Computed values

According to PBEsol, GaB2P3(100) surface [Imm2, No. 44] (6.7 Å film) has a calculated smallest direct gap of 0.555 eV.

At the PBEsol level, the Pd_Ni defect (next to 4 Co and 4 Ni) in Ni5Co5Y2 [Pmmm, No. 47] (1 in 10) shows a near-Fermi-level density of states (DOS, window half-width ≈ 0.4 eV) of 1.230 states/eV per atom, a spin polarization ratio near the Fermi energy of -52.86 %, a net spin magnetization integrated over the cell of 16.85 μB and a maximum local spin moment of 1.522 μB.

According to r²SCAN+SOC, the V_Al^0 defect (next to 2 Al and 10 Pt) in Al5Pt11 [P2/m, No. 10] (32-atom cell, Pt-rich) (remark: doubtful: it includes the strain energy of another functional's geometry) has a ΔEf of 0.5 eV.

At the SG4 level, Sr2ZnHg2Al [P-6m2] shows a formation energy of -0.4 eV atom⁻¹.

At the PBEsol level, CuIr [P4/nmm, No. 129] shows an average volume per atom of 13 A^3/atom.

According to r2SCAN, CuNiCo2(11-20) surface [R3m, No. 160] (4.9 Å film) has a net magnetic moment μ of 1.1 Bohr magnetons per atom.

At the LDA level, the O_i^0 defect in Ga5Ba6N [R-3c, No. 167] (24-atom cell) (remark: doubtful: the average over energy may be far from the value at the Fermi level itself, and can even change the other way) shows a near-Fermi-level density of states (DOS, window half-width ≈ 0.4 eV) of 0.389 states/eV per atom.

According to r2SCAN, a slab model of the (100) surface of BeCN2 (about 9 Å thick (on the ordered crystal's own axes), with Si for the outermost C) has an ionization potential of 5.1 eV.

At the rev-vdW-DF2 level, the H_i^0 defect in bromine chloride [Cmcm, No. 63] (32-atom cell, Br-rich) shows a ΔEf of 0.9 eV.

According to PBEsol, the Cu_i^0 defect in GaIn5P2Sb4 [Cm, No. 8] (24-atom cell) (remark: doubtful: it relaxed to a cell whose proportions differ from the given one's by over 8%) has a near-Fermi-level density of states (DOS, window half-width ≈ 0.4 eV) of 0.166 states/eV per atom.

According to r²SCAN+D3(BJ), the H_i^0 defect in Ga4BAs3Sb2 [R3m, No. 160] (40-atom cell, from the pure elements) (remark: doubtful: it includes the strain energy of another functional's geometry) has a ΔEf of 0.6 eV.

According to SevenNet-l3i5+D3(BJ) (machine-learned potential), the V_N^0 defect (site 1 of 4) in Sn3Si3N8 [C2, No. 5] (28-atom cell, from the pure elements) has a ΔEf of 1.4 eV.

According to r2SCAN, AlFe2Cr [F-43m, No. 216] has a lattice parameter a of 5.870 angstrom, a mass density of 6.261 g/cm^3, a mean nearest-neighbour distance of 2.542 angstrom and an average nearest-neighbor distance around Al (CN = 8) of 2.542 angstrom.

According to OFR2, the V_Pd^0 defect in Tl2Pd3Se2 [R-3m, No. 166] (28-atom cell) has a near-Fermi-level density of states (DOS, window half-width ≈ 0.4 eV) of 0.519 states/eV per atom.

At the r2SCAN level, Hf substituting for Zr (8-fold site) in Zr5Ge3N [P63/mcm] (5% Hf) shows a near-Fermi-level density of states (DOS, window half-width ≈ 0.4 eV) of 0.426 states/eV per atom.

According to HSE06, Ni2IrTiGe2 [P4mm, No. 99] has a near-Fermi-level density of states (DOS, window half-width ≈ 0.4 eV) of 0.603 states/eV per atom.